Calculated properties

At the r2SCAN meta-GGA level, CdPt₂Al [#123] shows an elastic constant C13 of 146.6 GPa, an elastic constant C33 of 225.5 GPa, an elastic constant C44 of 54.28 GPa, a Poisson's ratio (Hill average) of 0.363, a longitudinal speed of sound in a polycrystal of 4.158 km/s and a transverse speed of sound in a polycrystal of 1.928 km/s.